Task: estimate the r2SCAN result for a copper atom occupying a silver lattice site (site 2 of 2) in BaAg2SnS3Se in P1 (1-in-8 replacement).
Answer: calculated widest DOS gap near the Fermi level EF 0.806 eV and calculated HOMO-LUMO energy gap ΔEHL 0.806 eV

Q: What does HSEsol give for the (100) surface of SrMg2AuGa in I4mm (8.9 Å film) (remark: doubtful: it includes the strain energy of another functional's geometry)?
A: The surface energy γ is 0.90 J/m².

Task: estimate the r2SCAN+D3(BJ) result for a 2D slab of CaMgSbI in R-3m (thickness of 2 layers).
Answer: cleavage energy Ecl 0.18 J/m²

Task: estimate the HSE06 result for a selenium atom occupying a tellurium lattice site in KBiSTe in R3m (1-in-7 replacement).
Answer: calculated widest DOS gap near the Fermi level EF 1.962 eV and calculated HOMO-LUMO energy gap ΔEHL 1.962 eV

Q: What does r2SCAN give for a film, in (11-20) orientation, of SrHgO2 (t ≈ 12 Å, outermost Hg atoms replaced with Zn)?
A: The ionization potential is 4.62 eV.

Q: What does optB86b-vdW give for Hf2ZrS3Se3 in P31m?
A: The electron band mass is 0.55 m₀.

Q: What does HSE06 give for Sc2Te3 in C2/c?
A: The minimum atomic pair distance r_min is 2.887 angstrom.

Task: estimate the HSE06 result for a neutral carbon vacancy (site 5 of 7) in Hf4Zr3C7 in R3m (42-atom supercell).
Answer: electronic density of states near the Fermi level (within about 0.4 eV) 0.108 states/eV per atom

Task: estimate the MS0 result for BaSr2V2O8 in R3m.
Answer: mh* (harmonic average over directions) 2.425 m₀

Task: estimate the OFR2 result for the (010) surface of Sr2GeO4 in Fddd (10.4 Å film) (remark: doubtful: it includes the strain energy of another functional's geometry).
Answer: surface energy γ 1.04 J/m²

Q: What does HSE06 give for OsTlO3 in R-3?
A: The calculated direct gap Eg,dir is 0.288 eV.

Q: What does vdW-DF-cx give for neutral iridium on the zirconium site in Mg3ZrIr4 in Im-3m (32-atom supercell, elemental reference states) (remark: doubtful: it includes the strain energy of another functional's geometry)?
A: The defect formation energy is 3.52 eV.

Task: estimate the HISS+SOC result for the (100) surface of Pt2CuGa in I4/mmm (9.9 Å film) (remark: doubtful).
Answer: electronic density of states near the Fermi level (within about 0.2 eV) 0.254 states/eV per atom

Task: estimate the vdW-DF-cx result for CsRbPdSe2 in C2/m (remark: doubtful: it includes the strain energy of another functional's geometry).
Answer: mixing energy relative to Rb2PdSe2 and Cs2PdSe2 in the Immm structure 5.509 meV/atom

Task: estimate the r2SCAN result for Cd8STe7 in Amm2.
Answer: cell parameter a 9.162 angstrom, length of lattice vector b 9.159 angstrom and lattice parameter c 12.91 angstrom

Q: What does PBEsol give for Co2NiAl3 in P3m1?
A: The calculated band gap is 0.00 eV.